Relaxed structures from a DFT study of these cases, among others:
- the reaction Cr(acac)* + F* + Hacac(g) → Cr(acac)2* + HF(g) at a top Cr atom (originally bonded to 5 F) on CrF3(01-12) at its fivefold site
- the reaction Cr(acac)2* + F* → Cr vacancy + CrF(acac)2(g) at a top Cr atom (originally bonded to 5 F) on CrF3(01-12) at its fivefold site
- the reaction Cr* + 3 F* → Cr vacancy + CrF3(g) at a top Cr atom (originally bonded to 5 F) on CrF3(01-12) at its fivefold site
- the reaction Cr* + 3 F* + 2 Hacac(g) → Cr vacancy + CrF(acac)2(g) + 2 HF(g) at a top Cr atom (originally bonded to 5 F) on CrF3(01-12) at its fivefold site
- the vacancy left by removing a top Cr atom (originally bonded to 5 F) and 3 F on CrF3(01-12) at its fivefold site
- the etch reaction CrF3(s) + 2 Hacac(g) → CrF(acac)2(g) + 2 HF(g) of bulk CrF3 (R-3c)
- the reaction Cr(acac)* + F* + Sn(acac)2(g) → Cr(acac)2* + SnF(acac)(g) at a top Cr atom (originally bonded to 5 F) on CrF3(01-12) at its fivefold site
- the reaction Cr* + 3 F* + 2 Sn(acac)2(g) → Cr vacancy + CrF(acac)2(g) + 2 SnF(acac)(g) at a top Cr atom (originally bonded to 5 F) on CrF3(01-12) at its fivefold site

They can include metastable forms and reference structures, such as a clean host or a free molecule. Learned potentials proposed many of the starting structures, and made any amorphous part.

A slab (C10Cr30F88H14O4), relaxed in r2SCAN+rVV10 with the first 35 atoms held:
146
Lattice="11.023 0 0 0.7029 11.5167 0 0 0 30" pbc="T T F"
F 10.505 0.51 6
F 6.237 2.813 6
F 1.968 5.116 6
F 8.722 7.419 6
F 4.454 9.723 6
F 7.786 0.97 7.193
F 1.768 1.295 7.165
F 3.517 3.273 7.193
F 8.522 3.598 7.165
F 10.272 5.576 7.193
F 4.253 5.902 7.165
F 6.003 7.88 7.193
F 11.008 8.205 7.165
F 1.734 10.183 7.193
F 6.739 10.508 7.166
Cr 0.154 0.328 7.63
Cr 6.909 2.632 7.63
Cr 2.64 4.935 7.63
Cr 9.395 7.238 7.63
Cr 5.126 9.542 7.63
Cr 3.521 1.508 7.804
Cr 10.276 3.811 7.804
Cr 6.007 6.115 7.804
Cr 1.739 8.418 7.804
Cr 8.493 10.721 7.804
F 5.362 1.619 8.185
F 10.344 1.972 8.191
F 1.093 3.922 8.186
F 6.075 4.276 8.191
F 7.848 6.226 8.186
F 1.807 6.579 8.191
F 3.579 8.529 8.186
F 8.561 8.882 8.191
F 10.333 10.832 8.186
F 4.292 11.186 8.191
F 0.856 0.174 9.477
F 3.023 1.975 9.512
F 7.632 2.465 9.464
F 9.793 4.279 9.519
F 3.312 4.804 9.513
F 5.512 6.577 9.516
F 10.111 7.078 9.475
F 1.254 8.861 9.525
F 5.844 9.373 9.472
F 8 11.187 9.516
F 4.623 0.178 10.747
F 5.282 2.786 10.747
F 9.55 0.494 10.78
F 0.36 2.498 10.784
F 7.107 4.794 10.758
F 1.013 5.11 10.805
F 7.766 7.395 10.769
F 9.586 9.404 10.762
F 3.501 9.694 10.763
F 2.832 7.088 10.852
Cr 0.375 0.642 11.242
Cr 7.125 2.941 11.197
Cr 9.612 7.553 11.213
Cr 5.342 9.847 11.209
Cr 3.753 1.786 11.288
Cr 10.513 4.104 11.307
Cr 2.849 5.236 11.304
Cr 6.23 6.397 11.302
Cr 1.967 8.711 11.326
Cr 8.725 11.014 11.302
F 7.125 1.117 11.748
F 8.949 3.091 11.726
F 2.213 0.78 11.751
F 2.869 3.389 11.771
F 4.691 5.391 11.773
F 9.624 5.731 11.76
F 11.422 7.724 11.785
F 5.35 8.024 11.756
F 7.161 10.017 11.757
F 1.076 10.328 11.759
F 10.916 1.103 13.021
F 4.438 1.606 13.041
F 6.532 3.452 12.976
F 9.057 8.075 12.999
F 4.791 10.372 13
F 11.209 3.996 13.056
F 2.348 5.64 13.131
F 6.884 6.24 13.057
F 2.631 8.618 13.076
F 9.38 10.854 13.057
F 8.77 4.331 14.046
F 8.16 1.722 14.263
F 2.131 2.005 14.339
F 3.916 3.95 14.331
F 6.359 8.593 14.283
F 7.041 11.151 14.345
F 10.638 6.341 14.438
F 4.541 6.493 14.38
F 11.298 8.915 14.368
F 2.154 10.936 14.477
Cr 7.29 3.344 14.64
Cr 9.72 7.962 14.704
Cr 5.464 10.187 14.694
Cr 0.54 1.063 14.826
Cr 3.967 2.127 14.848
Cr 10.527 4.451 14.827
Cr 2.994 5.51 14.947
Cr 6.368 6.761 14.885
Cr 2.117 9.068 14.929
Cr 8.887 11.409 14.878
F 10.504 2.598 15.184
F 10.023 0.055 15.33
F 5.842 2.32 15.279
F 8.246 6.987 15.306
F 2.134 7.178 15.282
F 4.03 0.269 15.387
F 6.515 4.89 15.386
F 4.004 9.228 15.363
F 8.935 9.535 15.38
O 1.327 4.489 15.71
F 9.637 4.727 16.381
F 7.648 0.394 16.521
F 5.97 7.318 16.539
O 1.131 1.158 16.644
O 3.628 2.744 16.594
F 1.618 9.364 16.625
O 3.677 5.525 16.731
C 1.131 4.443 17.04
H 1.363 6.588 17.179
H 5.783 1.204 17.5
C 4.367 2.786 17.648
C 1.126 1.891 17.664
C 0.957 5.756 17.745
C 1.02 3.309 17.811
C 4.182 5.263 17.859
H 10.905 5.911 17.872
H 4.209 0.718 18.118
C 4.958 1.511 18.153
C 4.556 3.984 18.321
H 3.849 7.296 18.415
H 1.411 5.735 18.735
H 1.571 0.114 18.756
C 4.405 6.432 18.773
H 5.466 6.69 18.751
H 0.883 3.566 18.855
C 1.229 1.127 18.957
H 5.346 1.618 19.165
H 5.061 3.948 19.278
H 0.227 1.067 19.393
H 1.874 1.63 19.677
H 4.13 6.183 19.798

A slab (C10Cr30F88H14O4), relaxed in r2SCAN+rVV10 with the first 35 atoms held:
146
Lattice="11.023 0 0 0.7029 11.5167 0 0 0 30" pbc="T T F"
F 10.505 0.51 6
F 6.237 2.813 6
F 1.968 5.116 6
F 8.722 7.419 6
F 4.454 9.723 6
F 7.786 0.97 7.193
F 1.768 1.295 7.165
F 3.517 3.273 7.193
F 8.522 3.598 7.165
F 10.272 5.576 7.193
F 4.253 5.902 7.165
F 6.003 7.88 7.193
F 11.008 8.205 7.165
F 1.734 10.183 7.193
F 6.739 10.508 7.166
Cr 0.154 0.328 7.63
Cr 6.909 2.632 7.63
Cr 2.64 4.935 7.63
Cr 9.395 7.238 7.63
Cr 5.126 9.542 7.63
Cr 3.521 1.508 7.804
Cr 10.276 3.811 7.804
Cr 6.007 6.115 7.804
Cr 1.739 8.418 7.804
Cr 8.493 10.721 7.804
F 5.362 1.619 8.185
F 10.344 1.972 8.191
F 1.093 3.922 8.186
F 6.075 4.276 8.191
F 7.848 6.226 8.186
F 1.807 6.579 8.191
F 3.579 8.529 8.186
F 8.561 8.882 8.191
F 10.333 10.832 8.186
F 4.292 11.186 8.191
F 0.852 0.173 9.478
F 3.02 1.981 9.507
F 7.611 2.47 9.472
F 9.802 4.277 9.522
F 3.314 4.808 9.511
F 5.482 6.595 9.503
F 10.115 7.082 9.476
F 1.259 8.858 9.528
F 5.848 9.366 9.473
F 8.005 11.177 9.521
F 4.621 0.17 10.743
F 7.104 4.8 10.734
F 7.767 7.399 10.737
F 9.548 0.494 10.783
F 0.364 2.498 10.79
F 5.28 2.786 10.767
F 1.015 5.114 10.813
F 9.588 9.4 10.769
F 3.509 9.682 10.766
F 2.838 7.09 10.864
Cr 0.371 0.644 11.245
Cr 7.126 2.944 11.241
Cr 6.231 6.395 11.24
Cr 9.614 7.552 11.213
Cr 5.349 9.846 11.206
Cr 3.751 1.783 11.279
Cr 10.513 4.1 11.321
Cr 2.848 5.233 11.3
Cr 1.966 8.713 11.329
Cr 8.728 11.016 11.315
F 2.211 0.769 11.736
F 8.961 3.097 11.746
F 4.706 5.396 11.747
F 7.126 1.107 11.759
F 2.867 3.388 11.759
F 9.611 5.73 11.752
F 11.42 7.728 11.787
F 5.383 8.018 11.77
F 7.162 10.008 11.766
F 1.075 10.326 11.76
F 10.901 1.095 13.024
F 4.427 1.577 13.024
F 6.639 3.456 12.993
F 6.984 6.273 13
F 9.043 8.064 13.013
F 4.789 10.332 13.008
F 11.202 3.98 13.068
F 2.335 5.639 13.128
F 2.624 8.632 13.087
F 9.39 10.828 13.066
F 2.118 2.029 14.248
F 3.954 3.984 14.233
F 8.837 4.369 14.223
F 4.584 6.565 14.166
F 8.183 1.634 14.275
F 10.697 6.362 14.267
F 7.045 11.111 14.335
F 11.287 8.885 14.391
F 6.322 8.573 14.523
F 2.138 10.944 14.491
Cr 6.377 6.67 14.684
Cr 9.726 7.903 14.709
Cr 5.438 10.247 14.712
Cr 0.538 1.084 14.822
Cr 3.95 2.172 14.798
Cr 7.373 3.265 14.814
Cr 10.621 4.527 14.865
Cr 3.081 5.536 14.906
Cr 2.108 9.082 14.939
Cr 8.898 11.364 14.905
F 5.793 2.247 15.209
F 10.545 2.663 15.204
F 6.428 4.925 15.277
F 8.161 6.959 15.317
F 2.214 7.194 15.279
F 10.036 0.068 15.38
F 3.981 0.313 15.366
F 3.995 9.269 15.415
F 8.949 9.46 15.398
O 1.506 4.556 15.758
F 10.015 5.214 16.425
O 3.678 2.942 16.523
F 7.942 3.134 16.503
O 4.12 5.757 16.529
F 7.606 0.193 16.564
O 1.252 1.438 16.573
F 1.602 9.365 16.633
C 1.344 4.52 17.092
H 1.796 6.639 17.254
H 5.822 1.341 17.507
C 0.642 2.074 17.485
C 4.428 2.929 17.554
C 4.724 5.399 17.599
H 9.65 1.571 17.699
H 6.458 6.618 17.711
C 0.931 3.424 17.822
C 1.456 5.806 17.857
H 4.175 0.858 17.952
C 4.933 1.63 18.082
H 4.951 7.454 18.146
H 10.755 0.293 18.223
C 10.589 1.37 18.235
C 4.808 4.131 18.167
H 0.461 6.045 18.235
C 5.5 6.517 18.24
H 2.117 5.674 18.716
H 0.613 3.697 18.822
H 5.225 1.711 19.128
H 5.396 4.053 19.07
H 10.471 1.751 19.248
H 5.737 6.319 19.283

A slab (C10Cr30F88H14O4), relaxed in r2SCAN+rVV10 with the first 35 atoms held:
146
Lattice="11.023 0 0 0.7029 11.5167 0 0 0 30" pbc="T T F"
F 10.505 0.51 6
F 6.237 2.813 6
F 1.968 5.116 6
F 8.722 7.419 6
F 4.454 9.723 6
F 7.786 0.97 7.193
F 1.768 1.295 7.165
F 3.517 3.273 7.193
F 8.522 3.598 7.165
F 10.272 5.576 7.193
F 4.253 5.902 7.165
F 6.003 7.88 7.193
F 11.008 8.205 7.165
F 1.734 10.183 7.193
F 6.739 10.508 7.166
Cr 0.154 0.328 7.63
Cr 6.909 2.632 7.63
Cr 2.64 4.935 7.63
Cr 9.395 7.238 7.63
Cr 5.126 9.542 7.63
Cr 3.521 1.508 7.804
Cr 10.276 3.811 7.804
Cr 6.007 6.115 7.804
Cr 1.739 8.418 7.804
Cr 8.493 10.721 7.804
F 5.362 1.619 8.185
F 10.344 1.972 8.191
F 1.093 3.922 8.186
F 6.075 4.276 8.191
F 7.848 6.226 8.186
F 1.807 6.579 8.191
F 3.579 8.529 8.186
F 8.561 8.882 8.191
F 10.333 10.832 8.186
F 4.292 11.186 8.191
F 0.847 0.176 9.485
F 3.025 1.976 9.513
F 7.614 2.468 9.466
F 9.8 4.278 9.521
F 3.321 4.805 9.508
F 5.481 6.592 9.504
F 10.119 7.077 9.471
F 1.258 8.863 9.527
F 5.846 9.37 9.472
F 8.002 11.179 9.518
F 7.097 4.799 10.741
F 7.768 7.395 10.735
F 4.618 0.177 10.76
F 9.548 0.494 10.785
F 0.364 2.497 10.786
F 5.276 2.784 10.769
F 1.014 5.111 10.808
F 2.836 7.096 10.848
F 9.589 9.396 10.759
F 3.506 9.691 10.766
Cr 7.124 2.938 11.233
Cr 6.228 6.399 11.244
Cr 9.616 7.549 11.206
Cr 5.347 9.848 11.206
Cr 0.368 0.647 11.257
Cr 3.745 1.79 11.293
Cr 10.512 4.096 11.318
Cr 2.848 5.241 11.29
Cr 1.966 8.717 11.328
Cr 8.73 11.01 11.309
F 8.959 3.091 11.736
F 2.206 0.781 11.756
F 7.125 1.101 11.753
F 2.866 3.4 11.769
F 4.699 5.413 11.77
F 9.613 5.727 11.751
F 11.422 7.726 11.782
F 5.376 8.021 11.768
F 7.163 10.001 11.758
F 1.075 10.328 11.768
F 10.911 1.114 13.039
F 6.626 3.433 12.979
F 6.965 6.292 13.007
F 9.05 8.06 13.004
F 4.788 10.328 13.009
F 4.388 1.598 13.055
F 11.2 3.957 13.066
F 2.338 5.661 13.107
F 2.632 8.628 13.084
F 9.403 10.818 13.053
F 8.825 4.347 14.185
F 8.2 1.619 14.269
F 3.924 3.972 14.319
F 10.706 6.343 14.262
F 4.584 6.571 14.312
F 7.051 11.107 14.295
F 2.11 2.043 14.375
F 11.302 8.89 14.375
F 6.362 8.573 14.515
F 2.14 10.953 14.48
Cr 6.412 6.676 14.717
Cr 9.752 7.897 14.691
Cr 5.458 10.237 14.704
Cr 7.375 3.245 14.789
Cr 0.522 1.09 14.856
Cr 3.96 2.153 14.857
Cr 10.596 4.5 14.855
Cr 3.015 5.54 14.902
Cr 2.118 9.095 14.935
Cr 8.899 11.346 14.889
F 5.809 2.219 15.201
F 6.417 4.898 15.203
F 10.554 2.655 15.277
F 8.207 6.934 15.299
F 2.187 7.204 15.29
F 10.027 0.043 15.368
F 4.002 0.284 15.382
F 4.013 9.255 15.411
F 8.955 9.442 15.379
O 1.447 4.507 15.703
F 9.971 5.174 16.413
F 7.571 0.147 16.541
F 7.919 3.154 16.487
O 3.812 5.469 16.634
F 1.617 9.373 16.63
O 1.155 1.141 16.657
O 3.739 2.72 16.68
H 5.545 7.222 16.675
C 1.271 4.447 17.035
H 1.317 6.606 17.155
C 4.877 5.279 17.3
H 6.851 6.183 17.441
C 5.798 6.467 17.446
H 6.08 1.266 17.529
C 4.668 2.834 17.558
C 1.155 1.892 17.665
C 1.086 3.311 17.792
C 1.257 5.739 17.802
C 5.208 4.078 17.918
H 4.488 0.804 18.161
C 5.239 1.595 18.155
H 11.353 5.784 18.373
H 5.594 7.007 18.375
H 2.093 5.767 18.503
H 6.076 4.064 18.562
H 1.564 0.124 18.782
H 0.96 3.578 18.836
C 1.232 1.142 18.968
H 5.627 1.77 19.157
H 0.221 1.099 19.387
H 1.872 1.643 19.694

A slab (C10Cr30F88H14O4), relaxed in r2SCAN+rVV10 with the first 35 atoms held:
146
Lattice="11.023 0 0 0.7029 11.5167 0 0 0 30" pbc="T T F"
F 10.505 0.51 6
F 6.237 2.813 6
F 1.968 5.116 6
F 8.722 7.419 6
F 4.454 9.723 6
F 7.786 0.97 7.193
F 1.768 1.295 7.165
F 3.517 3.273 7.193
F 8.522 3.598 7.165
F 10.272 5.576 7.193
F 4.253 5.902 7.165
F 6.003 7.88 7.193
F 11.008 8.205 7.165
F 1.734 10.183 7.193
F 6.739 10.508 7.166
Cr 0.154 0.328 7.63
Cr 6.909 2.632 7.63
Cr 2.64 4.935 7.63
Cr 9.395 7.238 7.63
Cr 5.126 9.542 7.63
Cr 3.521 1.508 7.804
Cr 10.276 3.811 7.804
Cr 6.007 6.115 7.804
Cr 1.739 8.418 7.804
Cr 8.493 10.721 7.804
F 5.362 1.619 8.185
F 10.344 1.972 8.191
F 1.093 3.922 8.186
F 6.075 4.276 8.191
F 7.848 6.226 8.186
F 1.807 6.579 8.191
F 3.579 8.529 8.186
F 8.561 8.882 8.191
F 10.333 10.832 8.186
F 4.292 11.186 8.191
F 0.872 0.165 9.463
F 3.036 1.973 9.52
F 7.598 2.482 9.482
F 9.787 4.281 9.513
F 3.316 4.797 9.512
F 5.514 6.568 9.519
F 10.113 7.085 9.47
F 1.253 8.861 9.525
F 5.84 9.378 9.476
F 7.999 11.187 9.515
F 4.629 0.189 10.754
F 9.56 0.479 10.771
F 0.376 2.495 10.784
F 5.273 2.803 10.774
F 7.104 4.796 10.81
F 1.011 5.102 10.789
F 2.828 7.08 10.838
F 7.758 7.394 10.771
F 9.583 9.403 10.767
F 3.496 9.694 10.768
Cr 0.388 0.629 11.222
Cr 7.112 2.94 11.243
Cr 9.606 7.555 11.204
Cr 5.338 9.858 11.213
Cr 3.757 1.79 11.303
Cr 10.51 4.097 11.284
Cr 2.845 5.231 11.298
Cr 6.217 6.404 11.313
Cr 1.966 8.7 11.322
Cr 8.723 11.017 11.301
F 2.22 0.771 11.746
F 8.972 3.043 11.677
F 9.632 5.729 11.724
F 7.118 1.106 11.755
F 2.86 3.388 11.78
F 4.678 5.4 11.787
F 11.416 7.717 11.78
F 5.334 8.034 11.753
F 7.158 10.02 11.761
F 1.08 10.318 11.754
F 10.945 1.075 13
F 6.532 3.389 13.032
F 9.035 8.047 12.998
F 4.784 10.391 13.004
F 4.447 1.616 13.059
F 11.214 4.047 13.063
F 2.319 5.645 13.115
F 6.832 6.283 13.081
F 2.62 8.586 13.076
F 9.372 10.866 13.057
F 8.737 4.396 13.751
F 8.19 1.762 14.287
F 6.325 8.621 14.293
F 2.18 1.96 14.358
F 3.872 3.966 14.354
F 4.444 6.507 14.439
F 11.268 8.86 14.362
F 7.033 11.178 14.371
F 2.181 10.889 14.452
F 10.472 6.26 14.571
Cr 7.408 3.442 14.71
Cr 10.354 4.338 14.737
Cr 9.658 7.964 14.716
Cr 5.448 10.216 14.704
Cr 0.579 1.006 14.791
Cr 4.027 2.154 14.875
Cr 2.896 5.494 14.947
Cr 6.286 6.792 14.902
Cr 2.093 9.032 14.923
Cr 8.891 11.447 14.878
F 10.514 2.514 15.057
F 10.05 0.018 15.294
F 2.017 7.148 15.281
F 4.057 0.298 15.434
F 5.894 2.415 15.351
F 6.456 4.95 15.352
F 8.171 7.022 15.353
F 3.982 9.235 15.356
F 8.921 9.556 15.366
O 1.146 4.434 15.642
F 8.876 4.04 16.046
F 7.69 0.391 16.54
O 1.133 1.134 16.629
O 3.606 2.759 16.62
F 5.883 7.338 16.563
F 1.588 9.352 16.614
O 3.432 5.516 16.777
C 0.859 4.404 16.953
H 1.066 6.534 17.173
H 10.436 5.917 17.283
H 5.874 1.389 17.511
C 1.124 1.884 17.627
C 0.457 5.718 17.557
C 4.329 2.844 17.682
C 0.839 3.291 17.751
C 3.936 5.291 17.916
H 4.355 0.766 18.133
C 5.032 1.622 18.172
C 4.401 4.044 18.379
H 4.908 7.07 18.458
H 0.504 5.696 18.644
H 1.719 0.168 18.745
H 3.172 7.118 18.689
H 0.63 3.54 18.785
C 4.053 6.486 18.81
C 1.405 1.192 18.932
H 5.413 1.753 19.183
H 4.895 4.038 19.341
H 0.486 1.18 19.524
H 2.155 1.738 19.508
H 4.194 6.212 19.853

A molecule (C10CrFH14O4, net moment 3 μB), relaxed in r2SCAN+rVV10:
30
C10CrFH14O4
Cr 0.024 -0.011 0.031
F 1.06 -0.465 1.403
O -1.089 -1.601 0.025
C -2.041 -1.87 0.831
C -2.559 -3.273 0.761
C -2.61 -0.952 1.718
C -2.265 0.402 1.748
C -3.017 1.354 2.627
O -1.338 0.928 1.047
H -1.746 -3.961 1.002
H -2.865 -3.492 -0.263
H -3.393 -3.444 1.437
H -3.412 -1.289 2.358
H -3.426 2.16 2.015
H -2.318 1.813 3.329
H -3.82 0.869 3.177
O 0.848 1.706 -0.344
C 1.959 1.905 -0.939
C 2.479 3.308 -0.866
C 2.667 0.927 -1.643
C 2.181 -0.365 -1.861
C 2.929 -1.315 -2.745
O 1.096 -0.822 -1.369
H 2.622 3.576 0.182
H 1.727 3.99 -1.267
H 3.413 3.435 -1.407
H 3.6 1.207 -2.108
H 2.273 -1.646 -3.552
H 3.192 -2.202 -2.166
H 3.83 -0.872 -3.164

A molecule (C10CrFH14O4, net moment 3 μB), relaxed in r2SCAN+rVV10:
30
C10CrFH14O4
Cr -0.788 -0.118 -1.089
F -1.385 0.577 -2.638
O 0.472 -1.243 -2.057
C 1.278 -2.106 -1.579
C 2.26 -2.671 -2.559
C 1.279 -2.547 -0.251
C 0.334 -2.144 0.696
C 0.329 -2.756 2.064
O -0.576 -1.276 0.483
H 1.716 -3.09 -3.408
H 2.898 -3.433 -2.12
H 2.875 -1.858 -2.95
H 2.009 -3.289 0.04
H 1.108 -3.503 2.189
H -0.646 -3.211 2.248
H 0.455 -1.968 2.809
O 0.5 1.132 -0.516
C 0.262 2.203 0.151
C 1.471 3.057 0.382
C -0.98 2.593 0.641
C -2.164 1.854 0.481
C -3.447 2.358 1.066
O -2.239 0.753 -0.141
H 1.251 3.919 1.006
H 1.855 3.395 -0.582
H 2.255 2.456 0.845
H -1.034 3.522 1.189
H -3.317 3.285 1.618
H -3.866 1.595 1.723
H -4.165 2.513 0.259
